DFT results

When an inhibitor layer of acetone (bound by acetone → C3H5O* + ½ H2) on clean molybdenum (110) surface (lateral cell area: 1.54 nm²) is calculated with RPBE//r²SCAN+rVV10 (remark: r2SCAN+rVV10 missed its lab check on layers' densities and losses), the number of molecules per unit area at saturation (until sites run out or further molecules gain over 1.8 eV less than the first) is 3.9 molecules per nm².
When D0a MoNi₃ (a < b setting) is calculated with RPBE (remark: not checked against measurements), the ρλ along the a axis at constant λ is 21.0 ×10⁻¹⁶ Ω m², the (ρ₀λ)_b, constant mean free path is 4.98 ×10⁻¹⁶ Ω m², the ρ₀λ product along c (constant mean free path approximation) is 29.4 ×10⁻¹⁶ Ω m² and the directionally averaged resistivity–mean free path product, constant-λ approximation is 10.6 ×10⁻¹⁶ Ω m².
We ran DFT (r2SCAN) on the N_O defect in a-In-Ga-O (In/Ga = 1/1) (q = 0, N bound to Ga (1.84 Å), In (2.10 Å) and In (2.15 Å)) (remark: a learned potential made the glass) and found that its Bader charge q_Bader of that N is -1.15 e.
We ran DFT (PBEsol) on Mg/Hf co-substituted wurtzite AlN with cation-site fractions of 25% Mg and 25% Hf (zero stress, single Al₂₄Mg₁₂Hf₁₂N₄₈ SQS, monodomain state) (remark: the same calculation in r2SCAN+rVV10 missed its lab check; uncertain, as one strain is very soft) and found that its piezoelectric modulus d33 is 74.5 pm/V, its piezoelectric modulus d31 is -25.7 pm/V and its piezoelectric modulus d15 is -2.7 pm/V.
When the reaction SiH2I2* → SiHI2* + H* on Si-terminated NiSi2(111) is calculated with rev-vdW-DF2, the r(Si···H) of the scissile bond in the transition structure is 1.99 Å, the imaginary frequency of the transition state (magnitude, rigid slab) is 356 cm⁻¹, the Bader charge on the adsorbate in the transition state (net) is -0.45 e and the E_ZPE(TS) − E_ZPE(IS) is -0.14 eV.
When an Al atom (bonded to 3 O at 1.72 to 1.77 Å and 1 N at 1.87 Å; bonded to the added N; 0.5 Å into the amorphous Al2O3 from the interface) at an O vacancy with added NH (charge +2; 1.4 Å into the amorphous InGaZnO4 from the interface) in a stack of amorphous Al2O3 on amorphous InGaZnO4 is calculated with r²SCAN ΔSCF on HSE06 geometries (remark: atoms' shifts narrowly missed their lab check; one small model of the interface; includes a wider rearrangement of the stack; the passivant doesn't stay bonded at the defect; the frozen core made Al's shifts 12% off in test molecules), the ΔBE(Al 2p) vs. the interior mean of defect-free amorphous Al₂O₃ is 0.35 eV.
We ran r²SCAN+rVV10 on Zn/Hf co-substituted wurtzite AlN with cation-site fractions of 8.33% Zn and 8.33% Hf ((0001) film, in-plane biaxial strain +2%, a single quasi-random Al₄₀Zn₄Hf₄N₄₈ configuration) (remark: not checked against measurements) and found that its a lattice parameter is 3.225 Å and its lattice constant c is 4.931 Å.
We ran ωB97X-D3(BJ) on gaseous CuCl⁻ (doublet, anion of: copper monochloride) and found that its Hirshfeld charge of the copper atom is -0.41 e, its Hirshfeld charge of the chlorine atom is -0.59 e, its Hirshfeld spin population ρ_spin(Cu) is 0.94 and its Hirshfeld spin population ρ_spin(Cl) is 0.07.
When the reaction Ru(chd)(CO)3 → Ru(chd)(CO)2* + CO (Ru(chd)(CO)3 = tricarbonyl(1,3-cyclohexadiene)ruthenium) on amorphous Si₃N₄ with surface densities of 4.3 NH₂ and 4.3 NH per nm² (lateral cell area: 1.16 nm²) is calculated with optB88-vdW//r²SCAN+rVV10 (remark: not checked against measurements; its edge-sharing tetrahedra may be unusually reactive; one patch of a glass that a learned potential made; the slab has a lower form), the E(adsorbed products) − E(separated reactants) is 0.07 eV, the overall reaction energy, separated reactants to separated products is 0.30 eV and the energy of desorption of the volatile product is 0.23 eV.
We ran PBE0-D3(BJ)//ωB97X-D3(BJ) on the reaction IrCl(CO)₃(g) + e⁻ → IrCl(CO)₂⁺(g) + CO(g) + 2e⁻ (remark: not checked against measurements) and found that its thermochemical threshold at 0 K is 10.97 eV.
When one NH3 molecule in hydrogenated amorphous silicon carbide (SiC:H) with 42% H (modelled as Si40C44H60) (at one cell's lowest site, centred 2.42 Å from the nearest atom of the undisturbed glass, closest contact H to H 1.77 Å, at rest) is calculated with r²SCAN+rVV10 (remark: the glass is a bond-switching model), the net Bader charge on the molecule is -0.01 e, the maximum bond length in the molecule is 1.020 Å, the Δr_max of the host atoms is 0.32 Å and the glass strain energy is 0.03 eV.
We ran transition-state theory with Eckart tunneling on PW6B95-D3(BJ)//ωB97X-D3(BJ) on the gas-phase ligand exchange SnCl4 + SiH2Cl2 → SnHCl3 + SiHCl3 (remark: not checked against measurements) and found that its log₁₀ of the second-order rate constant (cm³ molecule⁻¹ s⁻¹) in the infinite-pressure limit at 100 °C is -32.0, its log₁₀ of the second-order rate constant (cm³ molecule⁻¹ s⁻¹) in the infinite-pressure limit at 200 °C is -28.4, its log₁₀ of the second-order rate constant (cm³ molecule⁻¹ s⁻¹) in the infinite-pressure limit at 300 °C is -26.0 and its log₁₀ of the second-order rate constant (cm³ molecule⁻¹ s⁻¹) in the infinite-pressure limit at 400 °C is -24.4.
We ran rev-vdW-DF2 on HCHO adsorbate on the silicon-terminated (112) face of tetragonal-phase MoSi₂ and found that its nearest surface Si distance from adsorbate C is 1.94 Å, its nearest surface Si distance from adsorbate O is 1.70 Å, its C-H bond length of the adsorbed species is 1.10 Å and its C-O bond length of the adsorbed species is 1.45 Å.
We ran r²SCAN-D4//ωB97X-D3(BJ) on ion-pair production in the gas phase (e + N₂H → N⁺ + NH⁻ + e) (parent molecule: diazenyl radical) (remark: not checked against measurements; the neutral has a lower form) and found that its thermochemical threshold at 0 K is 20.40 eV.
We ran hybrid DFT (HSE06) on tungsten incorporated on the hafnium sublattice in monoclinic HfO₂ (charge -2, spin 1, about C1 symmetry, nucleus: Hf with 7 O at 2.04 to 2.25 Å, 3.45 Å from the atom with the most spin) (remark: this charge is never the stable one) and found that its site spin magnetisation (Voronoi-cell integration) is 0.009 electrons, its s-projected spin magnetization within the atom's PAW sphere is 0.001 electrons and its Nd↑ − Nd↓ in the atom's PAW sphere is 0.008 electrons.
When a Si dangling bond (backed by three Si) with added OH near the interface of HfO2 on Si(001) (0.7 Å from the bottom HfO₂/Si(001) interface (interface 2), on the Si side) is calculated with hybrid DFT (HSE06) (remark: one site in one model; shallow levels aren't counted; a lower structure may be missing; the passivant also bonds to other atoms; a nearby site is lower; a lower state of another sort isn't counted), the q for all EF within the Si band gap is 0.00 e.
When nitrogen in an interstitial position in quartz (SiO₂) (space group P3₂21, no. 154) (charge +1, C1 symmetry, local vibrational mode: the only one, mainly a stretch of O-N) is calculated with RPBE at r²SCAN's lattice (remark: its lab check passed, but had no case like this), the vibrational frequency in the harmonic approximation is 1534 cm⁻¹.
When the (0001) I2 intrinsic stacking fault in hexagonal GaN (space group P6₃mc, no. 186) (εzz = −3% (z ∥ plane normal), enthalpy at the corresponding fixed σzz) is calculated with DFT (r2SCAN), the dilatation normal to the fault plane is 0.014 Å and the change in electron potential energy across the fault in the direction of the cation face is -0.277 eV.
When a Ga atom (bonded to 4 O; 3.86 Å from the defect) at an O vacancy (charge +2; the missing O was bonded to 2 In and 1 Ga; nearest metals In at 2.0 Å, In at 2.4 Å, Ga at 2.6 Å, Ga at 3.0 Å and Ga at 3.4 Å) in amorphous oxide with a metal composition of In:Ga:Zn = 3:2:1 is calculated with HSE06 on r²SCAN geometries (remark: such values missed their lab check; a learned potential made the glass; the sign means little, as η is near 1), the ⁷¹Ga NMR quadrupolar coupling parameter C_Q is -30.3 MHz.
When the elementary step NH(ads) + O(ads) → OH(ads) + N(ads) on Ru(10-11) is calculated with harmonic transition-state theory on RPBE//rev-vdW-DF2, the lg(kf/s⁻¹) at 200 °C, site-normalised, unit coverages is -1.1, the lg(kf/s⁻¹) at 300 °C, site-normalised, unit coverages is 1.3, the lg(kf/s⁻¹) at 400 °C, site-normalised, unit coverages is 3.1 and the log10 of the site-normalized backward rate constant in s⁻¹ at unit coverages, 300 °C is 5.7.
We ran r²SCAN+rVV10//rev-vdW-DF2 on a HCl adsorbate on Si-terminated CoSi₂(111) bearing 8.1 Cl atoms nm⁻² (simulation cell of 1.12 nm² in the surface plane) (remark: the same calculation in rev-vdW-DF2 missed its lab check on clean surfaces; the surface itself rearranges) and found that its surface binding energy of the adsorbate, Eb (negative if bound) is -0.16 eV and its coverage-induced change in adsorption energy from the clean surface (positive if weaker) is 0.06 eV.
When an O atom (neighbours Ga at 1.82 Å (which has 4 O), Zn at 1.88 Å (4 O), Zn at 2.14 Å (4 O), In at 2.26 Å (5 O); 2.81 Å from the defect) at an O vacancy holding two H (charge 0; as two H on metals; the missing O was bonded to 2 In and 1 Ga; nearest metals Ga at 1.8 Å, In at 2.3 Å, Zn at 2.8 Å, In at 2.9 Å and Zn at 3.5 Å) in a-InGaZnO₄ model prepared by cooling at 270 K/ps is calculated with HSE06 on r²SCAN geometries (remark: such values missed their lab check; a learned potential made the glass; includes a lasting rearrangement of the glass; the sign means little, as η is near 1), the nuclear quadrupole coupling constant C_Q of ¹⁷O is -2.92 MHz and the EFG asymmetry parameter η is 0.99.
We ran vdW-DF2 on HCHO(ads) on clean Ir(111) (coverage 0.98 per nm², reacted: split into CHO (on Ir) and H (on Ir), 1 C-H bond opened) (remark: the same calculation in r2SCAN+rVV10 missed its lab check; other products may be lower) and found that its energy change on reactive adsorption of the gas-phase molecule (negative if exothermic) is -0.89 eV.
We ran B3LYP-D4/C-PCM on the fourth transition state in the aqueous cleavage of the Si-N bond of Si(NH2)3-N(SiH3)2 (a cluster model of silicon nitride) by HF2⁻ with NH4⁺ (3 further explicit waters, etchant at 1 mol/L, its parts already together, associative path; at this point: Si-N breaks and H transfer) and found that its length of the Si–N bond to the leaving group is 2.857 Å and its imag. freq. (abs. value) is 113 cm⁻¹.